Computed values

With transition-state theory on HSE06-D3(BJ)//r2SCAN+rVV10, we obtain for the reaction SiMe3Cl → SiMe3* + Cl* (dissociative adsorption) on bare Si(100), with buckled dimers (p(2×2)) (1.18 nm² cell) (remark: r2SCAN+rVV10 missed its lab check on barriers) a log10 of the rate constant of crossing the barrier in s⁻¹ (from the adsorbed state, 400 °C) of 9.1.

Calculations on the etch step (*O)Si(CH3)3 + HCl(g) + H2O(g) → (*O)SiCl(CH3)2 + CH4(g) + H2O(g) (HCl replacing CH3, with H2O as the proton's relay) on α-cristobalite SiO2(101) with surface densities of 2.4 × 10^14 cm⁻² OSiMe3 and 2.4 × 10^14 cm⁻² OH (A = 1.63 nm² per surface cell) with transition-state theory on rev-vdW-DF2//r2SCAN+rVV10 (remark: r2SCAN+rVV10 missed its lab check on barriers; a higher saddle may lie on the way) yield a log10 of the rate constant of crossing the barrier in s⁻¹ (from the adsorbed state, 25 °C) of -26.0, a log10 of the rate constant of crossing the barrier in s⁻¹ (from the adsorbed state, 250 °C) of -9.4 and a log10 of the rate constant of crossing the barrier in s⁻¹ (from the adsorbed state, 600 °C) of -0.6.

With transition-state theory on HSE06-D3(BJ)//r2SCAN+rVV10, we obtain for the reaction GeH4(g) → GeH3* + H* (dissociative adsorption) at the two atoms of one dimer (bare Si and bare Si) on clean Si0.5Ge0.5(001)-2×1, strained to the lattice of Si (−2.0%) (2.36 nm² cell) (remark: r2SCAN+rVV10 missed its lab check on barriers; one random arrangement of the alloy) a log10 of the rate constant of crossing the barrier in s⁻¹ (from the adsorbed state, 800 °C) of 9.8 and a log10 of the rate constant of crossing the barrier in s⁻¹ (from the adsorbed state, 1000 °C) of 10.2.

Calculations on the reaction OMe* → O* + CH3* (ligand's decomposition on a metal; following MeOH → OMe* + H) on bare Mo(110) (1.12 nm² cell) with transition-state theory on r2SCAN+rVV10 (remark: a structure isn't fully relaxed) yield a log10 of the rate constant of crossing the barrier in s⁻¹ (100 °C) of -2.6, a log10 of the rate constant of crossing the barrier in s⁻¹ (200 °C) of 0.8, a log10 of the rate constant of crossing the barrier in s⁻¹ (300 °C) of 3.0 and a log10 of the rate constant of crossing the barrier in s⁻¹ (400 °C) of 4.6.

With transition-state theory on RPBE//r2SCAN+rVV10, we obtain for the ligand transfer F* + AlCl(CH3)2 → CH3* + AlFCl(CH3), which hands CH3 to a top In atom (originally bonded to 3 O and 3 F) on fluorinated In2O3(111) surface of the bixbyite phase at a F coverage of 3.4 nm⁻² (A = 1.78 nm² per surface cell) (remark: r2SCAN+rVV10 missed its lab check on barriers; a higher saddle may lie on the way; the barrier may be largely the molecule's release from another site; the products lie above the transition state) a log10 of the rate constant of crossing the barrier in s⁻¹ (from the adsorbed state, 150 °C) of -7.5, a log10 of the rate constant of crossing the barrier in s⁻¹ (from the adsorbed state, 250 °C) of -3.7 and a log10 of the rate constant of crossing the barrier in s⁻¹ (from the adsorbed state, 350 °C) of -1.2.